Simulation summary

formula	case	method	remark	result
antipolar Pbca phase of ZrO<sub>2</sub> with Ga and V substituted on 3.12% and 3.12% of the cation sites, respectively	stress-free, Zr<sub>30</sub>GaVO<sub>64</sub> SQS supercell, one configuration	HSE06 on r2SCAN+rVV10 geometries	not checked against measurements	ΔE<sub>HOMO</sub> relative to the polar Pca2_1 phase, aligned at the anions -0.12 eV; conduction-band-minimum shift from the polar Pca21 phase's value, anion-aligned -0.15 eV
interstitial Cl in a non-crystalline In-Ga-Zn mixed oxide (In:Ga:Zn = 2:2:1 by moles of metal)	-	DD-PBE0	a learned potential made the glass; not checked against measurements; a lower hop is often missed; one hop doesn't show how mobile it is	site-to-site standard deviation of the lowest single-hop migration barrier of Cl in charge state -1 0.55 eV